Calculated properties

NdAuIn3 (I4mm)
functional: DFT (PBEsol)
enthalpy of formation: -0.46 eV/atom